{"compound": "Tb2SeS", "space_group": "I41/amd", "method": "isotropic Eliashberg theory in r2SCAN", "superconducting temperature by isotropic Eliashberg theory [K]": 4.6}